DFT results

Within QSGW, disodium peroxide (NaO) (C2/m) is found to have a computed smallest direct gap of 7.444 eV. Within DFT-r2SCAN, CaRhNi (Imma) is found to have a density of states within about 0.2 eV of the Fermi level of 0.696 states/eV per atom, a Drude plasma energy (mean over directions) of 4.143 eV and a resistivity times mean free path, ρλ (mean over directions) of 12.37 10⁻¹⁶ Ω m². Within DFT-HSE06, ordered Ba0.8Ca0.2Te (I4/mmm) (+2.4% (110) biaxial strain, out-of-plane dimension fixed) is found to have a mean distance to the nearest neighbour of 3.414 Å, a shortest distance from Te to its first shell of neighbours of 3.327 Å and a longest distance from Te to its first shell of neighbours of 3.682 Å. Sc2HfInC (P4/mmm) was studied in DFT-HSE06, where its computed band gap equals 0.00 eV. Within DFT-HSE06, Nb5Zn (P-62m) (same cell size and shape as Zr5Zn) is found to have a lowest optical phonon at the zone centre (negative if imaginary) of -84.96 cm⁻¹. BaMg4Sn2Si (P4/mmm) (same cell size and shape as BaMg4Ge2Si) was studied in DFT-PBEsol, where its lowest optical phonon at the zone centre (negative if imaginary) equals 53.17 cm⁻¹. Within DFT-HSE06, W2Cu (P-3m1) is found to have an elastic constant C13 of 152.1 GPa, an elastic constant C33 of 512.6 GPa, an elastic constant C44 of 68.14 GPa, a Poisson's ratio (Hill average) of 0.347, a longitudinal speed of sound in a polycrystal of 4.816 km/s and a transverse speed of sound in a polycrystal of 2.329 km/s. Within DFT (LDA), Ti3Mo3Ge2Si (P-62m) (uniaxial strain ε = +1% along [0001]) is found to have a density of states within about 0.2 eV of the Fermi level of 0.889 states/eV per atom. iron tetranitride (FeN4) (P-1) (biaxially strained by -1% in the (001) plane) was studied in DFT-PBEsol, where its net moment equals 0.02 μB/atom. Within GLLB-SC, MgCd3Hg2S6 (P3m1) (uniaxial strain ε = +0.8% along [11-20]) is found to have a computed smallest direct gap of 1.279 eV. Within DFT-PBEsol, TiW3CN3 (P-6m2) is found to have a lowest optical phonon at the zone centre (negative if imaginary) of 169.8 cm⁻¹, a resistivity from phonons at 300 K (in the basal plane) of 17.80 μΩ cm, a resistivity from phonons at 300 K (along c) of 12.80 μΩ cm, an electron-phonon coupling constant λ of 0.246 and an electrons' mean free path at 300 K of 11.17 nm. Within DFT-r2SCAN, CsBa2TlI6 (R3) is found to have a lowest optical phonon at the zone centre (negative if imaginary) of 23.36 cm⁻¹, a mean electronic relative permittivity of 3.144, a long-wavelength refractive index (mean over directions) of 1.773 and a birefringence (extraordinary less ordinary index) of -0.020. Ra2YBiO6 (C2/m) was studied in DFT (LDA), where its volume equals 15.8 Å³/atom. KNaPH (P3m1) was studied in MACE-MPA-0 (machine-learned potential), where its volume equals 22.9 Å³/atom. Within DFT (LDA), Y2OsAgC (P4/mmm) is found to have a computed band gap of 0.00 eV. InAlSe3 (R32) (on the lattice of InAlS3) was studied in N12-SX, where its computed band gap equals 2.01 eV.